[r2SCAN+U+rVV10] MgMn3NCl5 (space group P2_1/m): E_form = -1.43 eV atom⁻¹
[the RPA on formation and cohesion (on PBEsol's orbitals)] Mg3Ru5PdSn3 (space group I-4m2) (remark: from white Sn): E_f (RPA) = -0.28 eV atom⁻¹